DFT results

| compound | space group | system | method | remark | semilocal IP [eV] | electron affinity E_ea calculated with a semilocal XC functional [eV] |
|---|---|---|---|---|---|---|
| MoB6O12 | R-3 | (3-1-21) surface | r²SCAN+rVV10 | a learned potential puts a cut that couldn't be used 0.11 J/m² lower | 8.13 | 5.10 |
| Cd(OH)F | Pnma | (100) surface | r²SCAN+rVV10 | - | 6.94 | 4.46 |
| AsP₃S₆ | Pc | (0 1 0) face, against: water | r²SCAN+rVV10 | - | 5.95 | 3.68 |
| Li₃SbTe₃ | Pna2₁ | (2 1 0) face | r²SCAN+rVV10 | a learned potential puts a cut that couldn't be used 0.07 J/m² lower | 5.16 | 3.48 |
| AlSn₃I₅Cl₄ | P3̄ | (0001) face | r²SCAN | about 1.7 eV less on a face of like energy | 7.91 | 5.58 |
| Th₂CdZnAs₂N₂ | R3m | (112̄0) face, against: TiO2 | r²SCAN+rVV10 | a learned potential puts a cut that couldn't be used 0.36 J/m² lower | 3.95 | 3.15 |
| PbThO₄ | P2/c | (1 1 1̄) face | r²SCAN+rVV10 | - | 6.93 | 4.85 |
| NaMo₂O₄F₅ | Ama2 | (1 0 0) face | r²SCAN+rVV10 | - | 9.24 | 5.91 |
| GaTi₂VO₈ | Cmce | (0 0 1) face, against: Si | r²SCAN+rVV10 | - | 7.61 | 6.24 |
| Ac₂GaN₃ | C2/c | (0 1 0) face | r²SCAN+rVV10 | - | 2.27 | 0.18 |
| Li₄HgCdSn₂S₈ | P1 | (0 1 0) face | r²SCAN+rVV10 | - | 6.46 | 4.11 |
| Zn₄Ga₇O₄N₇HF | Pmn2₁ | (0 1 0) face, atoms: as cut | r²SCAN+rVV10 | - | 9.18 | 7.60 |
| Sr₂PbBi₂Si₃O₁₂ | P1̄ | (1 1̄ 0) face, against: InP | r²SCAN | a learned potential puts a cut that couldn't be used 0.16 J/m² lower | 5.27 | 2.16 |
| ScVO4 | P-1 | (001) surface | r²SCAN+rVV10 | about 0.3 eV more on a face of like energy | 7.49 | 4.86 |
| CsYTiNbO₆F | P2₁ | (0 0 1) face | r²SCAN | - | 4.47 | 0.81 |
| SnSiS3 | P1 | (001) surface | r²SCAN+rVV10 | - | 5.35 | 3.30 |
| Ge₁₀Se₁₇F₆ | C2 | (0 0 1) face | r²SCAN+rVV10 | - | 7.40 | 5.89 |
| Hg₃CdSn₄(BO₃)₈ | R3̄ | (101̄1) face | r²SCAN+rVV10 | about 1.4 eV less on a face of like energy | 7.66 | 5.08 |
| TiNb₆MoO₂₀ | Pm | (1 0 0) face | r²SCAN+rVV10 | from the mean of two faces 0.6 eV apart | 7.26 | 5.29 |
| Bi₃O₄(NO₃)₂ | P2 | (0 0 1) face | r²SCAN+rVV10 | - | 8.01 | 7.28 |
| dolomite-type SrSn(BO₃)₂ | R3̄ | (101̄4) face | r²SCAN+rVV10 | about 0.9 eV more on a face of like energy | 7.03 | 2.37 |
| beta-Ag₃VO₄ | - | (1 1 0) face | r²SCAN+rVV10 | - | 6.44 | 5.66 |
| Rb4Li3CuSe2S2 | P-4m2 | (001) surface | r²SCAN+rVV10 | - | 1.69 | -0.26 |
| Ba₃SrBi₂RhIrO₁₀ | C2 | (0 0 1) face | r²SCAN | from the mean of two faces 0.4 eV apart | 2.46 | 1.87 |